5-atom zinc cluster on the (110) surface of molybdenum (no reaction with the surface) was studied in r2SCAN+rVV10 (remark: this method missed its lab check), where its E(heaped or upright) − E(flat-lying) equals 0.99 eV.
one Ca atom on free-standing monolayer 1H-MoSe2 with one Se vacancy in the upper face was studied in HSE06+rVV10 on r2SCAN+rVV10 geometries (remark: the same calculation in r2SCAN+rVV10 missed its lab check), where its relative energy of the deepest site (zero: adatom on pristine sheet) equals -2.84 eV and its energy change from an adatom on the pristine sheet to the transition state for crossing the sheet equals 2.53 eV.
The recoil ejection of S from the surface of monolayer of MoS2, then modified (S replaced by 2 O: 2.9 per nm²) (S atom 2.17 Å below the topmost atom, with 4 S-Mo bonds to the surface, 7.75 eV recoil along the outward surface normal, 1.40 nm² cell, 0 K, single trajectory) was studied in r2SCAN molecular dynamics, where its highest force resisting the escape of S from the surface equals 4.60 eV/Å, its displacement of S along the outward surface normal at the maximum restoring force equals 0.89 Å, its exit angle relative to the surface normal as the sulfur breaks free equals 10 °, its parallel kinetic energy E_∥ of S on clearing the surface equals 0.02 eV, its slab KE as S clears the surface equals 1.01 eV and its largest displacement of any substrate atom when the sulfur atom breaks free of the surface equals 0.54 Å.
Within RPBE, F segregated to the coincidence interface between Ru(0001) and TiN(001) (one solute atom per 1.01 nm², with TiN strained 3.1% and -0.2% to fit a 16:11 surface-cell match at 4.3° rotation) (remark: the same calculation in r2SCAN missed its lab check; an idealized interface, with no sites tried inside the TiN) is found to have a Rice-Wang embrittlement energy per solute atom, signed negative for embrittlers and positive for cohesion enhancers, solute ending up on the TiN fracture surface of -2.78 eV.
Within ωB97M-V//ωB97X-D3(BJ), gaseous Ti(CH2tBu)Cl2 (name: dichloro(neopentyl)titanium) (remark: not checked against measurements) is found to have an adiabatic electron affinity including structural rearrangement of the anion of 1.67 eV.
the reconstructed clean β-Si3N4(0001) surface after adsorption of 5.3 H/nm² (1.50 nm² slab cell) was studied in r2SCAN+rVV10 (remark: a rebuilt layer, which a real surface needn't reach), where its ⟨q_Bader⟩ before modification, surface Si sites taking up 1 added H equals 3.06 e, its mean Bader charge of surface Si bonded to 1 added H, after modification equals 3.10 e, its mean interatomic distance, prior to modification, along the Si–N back bonds that stay intact, for surface Si binding 1 added H equals 1.725 Å and its mean Si–N back-bond length after modification, intact back bonds of surface Si bonded to 1 added H equals 1.758 Å.
Zn/Ru(10-10) (single adatom) was studied in transition-state theory on PBEsol (remark: the same calculation in r2SCAN+rVV10 missed its lab check on barriers; the search for paths was incomplete), where its jump rate per path along the easiest diffusion direction at 25 °C equals 6e+07 s⁻¹, its jump rate per path along the easiest diffusion direction at 100 °C equals 5.7e+08 s⁻¹, its jump rate per path along the easiest diffusion direction at 250 °C equals 7.3e+09 s⁻¹ and its jump rate per path along the easiest diffusion direction at 400 °C equals 3e+10 s⁻¹.
An In atom (bonded to 4 O and 1 H; to 6 O without the defect; 1.92 Å from the defect) at an O vacancy holding one H (charge -1; as H on metal; the missing O was bonded to 3 In and 1 Ga; nearest metals Ga at 1.8 Å, In at 2.2 Å, In at 2.4 Å, In at 2.5 Å and Ga at 3.4 Å) in amorphous indium gallium zinc oxide with an atomic ratio of In:Ga:Zn = 2:1:2 was studied in LAK on r2SCAN geometries (remark: such values missed their lab check, which had only other elements; a learned potential made the glass; it may ionize in a larger cell; metals trap two of the electrons, and in HSE06 such forms are almost never as stable as charge +1), where its quadrupole coupling constant C_Q of ¹¹⁵In equals 236 MHz.
Within HSE06 hybrid DFT, Ta on La's site in cubic La2O3 (Ia-3) (on the 24d site with 6 O neighbours at a mean 2.45 Å) (remark: this charge state isn't settled) is found to have a minimum Ta–O interatomic distance in charge state +2 of 1.98 Å, a displacement of Ta from the lattice site in charge state +2 of 0.05 Å, a minimum Ta–O interatomic distance in charge state 0 of 1.92 Å and a displacement of Ta from the lattice site in charge state 0 of 0.80 Å.
Cleavage on the (001) plane of FePd (P4/mmm) (L10 structure, cut between atomic planes 1.86 Å apart, with Fe outermost on one side and Pd on the other) was studied in DFT (PBEsol), where its decohesion stress at 0.15 Å opening without atomic relaxation equals 15.4 GPa, its decohesion stress at 0.3 Å opening without atomic relaxation equals 24.6 GPa, its decohesion stress at 0.45 Å opening without atomic relaxation equals 29.2 GPa, its decohesion stress at 0.6 Å opening without atomic relaxation equals 30.6 GPa, its decohesion stress at 0.8 Å opening without atomic relaxation equals 29.2 GPa and its decohesion stress at 1.05 Å opening without atomic relaxation equals 24.8 GPa.
a Si dangling bond (backed by two Si and one O) near the interface of SiO2 on Si(001) under 1.5% biaxial tension (0.7 Å into the Si from interface 2, total charge 0, reaction: Si• + H2 → Si-H + H) was studied in LC-ωPBE (remark: one path at one site in one model; the same calculation in HSE06 missed its lab check), where its reaction energy for infinitely separated reactants and products equals 1.06 eV.
TiCpCl3 adsorbed on Al-terminated Al3Ti(110) precovered with 8.6 Cl per nm² (slab cell with a surface area of 1.4 nm²) was studied in r2SCAN+rVV10//rev-vdW-DF2 (remark: the same calculation in rev-vdW-DF2 missed its lab check on clean surfaces; the surface itself rearranges; an adsorbed state may be short-lived; may include the slab's own magnetism; may include a further rebuilding of the surface; the layer is metastable; it binds differently on the clean surface), where its change in adsorption energy relative to the clean surface (positive = weaker binding) equals 0.57 eV.
Within r2SCAN meta-GGA, diffusion of the pair of substitutional P and a vacancy on Ni sites along the (110) twin boundary in MnP-type NiSi (remark: not checked against measurements; a path might leave an antisite behind; the defect's lowest form includes an antisite, and might come apart) is found to have a lowest activation energy for migration along the boundary minus that in the bulk of -0.26 eV and a migration barrier in the easiest direction minus the bulk's, plus the segregation energy of -1.13 eV.
Within HISS, H interstitial in amorphous In-Sn-Zn-O (In:Sn:Zn = 3:1:2) (sample #1 (145 atoms), Fermi level at the CBM, relative to ½H2) (remark: a learned potential made the glass; not checked against measurements) is found to have a minimum formation energy among the sites for charge +1 of -0.97 eV.
the InHCl2 + SiH4 → InH2Cl + SiH3Cl ligand-exchange transition state in the gas phase (along the singlet reaction coordinate) was studied in ωB97X-D3(BJ), where its distance between the In and Cl atoms of the bond being broken equals 2.49 Å, its In-Cl Mayer bond order (breaking bond) equals 0.50, its distance between the Si and H atoms of the bond being broken equals 1.72 Å, its Si-H Mayer bond order (breaking bond) equals 0.49, its In···H separation in the nascent bond equals 1.84 Å and its Mayer bond order of the forming In-H bond equals 0.44.
A Cl atom (bonded to C of the surface) of reacted BCl3 (split into BCl2 (on C) and Cl (on C)) on clean diamond C(100)(2×1), symmetric-dimer reconstruction (surface coverage 0.99 nm⁻²) was studied in HSE06 ΔSCF on r2SCAN+rVV10 geometries (remark: not checked against measurements; other products may be lower), where its Cl 2p3/2 XPS chemical shift referenced to the Cl atom bonded to B in the free BCl3 molecule equals -1.72 eV.
the breakup of surface-bound CH3OH into an adsorbed CH2OH fragment and one hydrogen adatom on the scandium/silicon-terminated (010) face of ScSi (c the shortest axis, b the longest) was studied in harmonic transition-state theory on optB88-vdW//rev-vdW-DF2 (remark: the same calculation in rev-vdW-DF2 missed its lab check on barriers), where its lg(k_fwd/s⁻¹) at 200 °C equals 1.3, its lg(k_fwd/s⁻¹) at 300 °C equals 3.1, its lg(k_fwd/s⁻¹) at 400 °C equals 4.4, its log10 of the reverse rate constant in s⁻¹ at 300 °C, per site at unit coverages equals 1.2 and its common logarithm of the reaction probability per molecule striking the surface from the gas at 300 °C equals -4.5.
An O atom (neighbours Ga at 1.93 Å (which has 4 O), Zn at 2.09 Å (5 O), In at 2.15 Å (5 O), In at 2.18 Å (6 O)) in amorphous In-Ga-Zn oxide (In:Ga:Zn = 5:1:3) (defect-free, quenched sample 2, 1 eV broadening, energy scale calibrated to ZnO's measured peak) was studied in r2SCAN with half a core hole (remark: not checked against measurements; a learned potential made the glass), where its O K-edge σ_abs at peak 1 of 2 equals 1.05 Mb and its O K-edge XAS peak cross-section (peak 2 of 2) equals 1.17 Mb.
An In atom (bonded to 5 O; to 6 O without the defect; 2.94 Å from the defect) at interstitial H (charge -1; as H on metal; nearest metals In at 1.8 Å, Ga at 2.4 Å, Ga at 2.9 Å, In at 2.9 Å and Zn at 3.0 Å) in amorphous indium gallium zinc oxide with an atomic ratio of In:Ga:Zn = 3:2:1 was studied in LAK on r2SCAN geometries (remark: such values missed their lab check, which had only other elements; a learned potential made the glass; usually not the lowest form at this charge), where its quadrupole coupling constant C_Q of ¹¹⁵In equals 235 MHz.
Within PBE0-D3(BJ)/SMD//B3LYP-D4, the aqueous cleavage of the Si-Ge bond of SiH2-Ge on an edge of a ten-atom cage cut from silicon and capped with H, as on a (100) face, with Si elsewhere (a cluster model of SiGe) by HF (1 M etchant, 3 more waters treated explicitly, associative channel) (remark: this method missed its lab check; the change with temperature is unreliable; rough, as its top isn't a saddle; ωB97M-V's barriers for Ge and SiGe are far above those from measured etch rates) is found to have a log10 of the Eyring rate constant per bond (s⁻¹) at 80 °C and 1 M etchant of -3.8.
The reaction Si-O + HBr → Si-Br + H-O of one molecule with one Si-O bond in Si28B6P4O75 model of BPSG with three B and two P for every 14 Si (attack at Si 4-fold coordinated by O, leaving O linked to 1 B and 1 Si with a 140° bond angle, one 1.6 Å bond chosen for low product energy) was studied in PBE0-D3(BJ) on r2SCAN+rVV10 geometries (remark: the glass is a bond-switching model), where its computed E_g(Γ) before the molecule arrives equals 7.63 eV, its computed band gap E_g of the simulation cell (Γ point, pre-reactive complex) equals 7.37 eV, its computed supercell bandgap at the Γ point in the transition state equals 6.40 eV and its computed Γ-point band gap of the product supercell equals 7.66 eV.
Ho-doped, O-deficient tetragonal ZrO2 (P42/nmc) with Ho on 12.5% of cation sites and compensating vacancies on 3.12% of O sites (no applied stress, one SQS realization with cell contents Zr28Ho4O62) was studied in DFT-LDA (remark: the same calculation in r2SCAN+rVV10 missed its lab check; a more distorted form of the stress-free polar phase is lower), where its energy relative to the polar orthorhombic Pca2_1 phase equals -71.9 meV per formula unit.
Within rev-vdW-DF2, the reaction Ti(CH3)Cl3* + Si* → Ti(CH3)Cl2* + SiCl* on Si/Ti-terminated C54-TiSi2(131) (axes a < b < c) (remark: the barrier may be too low, as DFT didn't follow the whole path) is found to have a Ti-Cl bond length in the transition state (breaking bond) of 3.22 Å, a chlorine-silicon distance in the activated complex (bond being formed) of 2.44 Å, a rigid-slab imaginary frequency at the first-order saddle point, given as a positive number of 62 cm⁻¹, a net charge on the adsorbate at the saddle point (Bader partitioning) of -0.48 e and a zero-point energy correction to the forward activation energy of -0.03 eV.
Within r2SCAN meta-GGA, Cl(i) in W (Pm-3n, cubic) (lowest-energy site, Cl coordinated by 5 W, Cl from HCl with H2 released) (remark: not checked against measurements) is found to have a solution energy without ZPE correction of 7.31 eV and a ZPE-corrected solution energy of 7.35 eV.